First-principles data

Compound, Case, Theory, Remark, "E_seg at the most stable site, relative to a bulk MoSi2 interstitial site (negative = bound) [eV]"
interstitial F at the (103)[010] symmetric tilt grain boundary in C11b MoSi2, one solute atom per 0.99 nm², r2SCAN meta-GGA, not checked against measurements, -1.62